Calculated properties

low-cristobalite SiO2(101) with 4.9 NH2 per square nanometre, etch step (*O)3Si(OH) + H2O(g) + H2O(g) → (*O)2Si(OH)2 + *OH + H2O(g) (H2O breaking the Si-O back bond, with a second H2O as the proton's relay), periodic slab with a lateral area of 1.63 nm² by r2SCAN+rVV10 (remark: this method missed its lab check on barriers; a better way to the gas may need less; a lower path may exist; the surface is metastable, as it has a lower form) => overall activation barrier including desorption (largest uphill energy difference from any state to a later one) 1.71 eV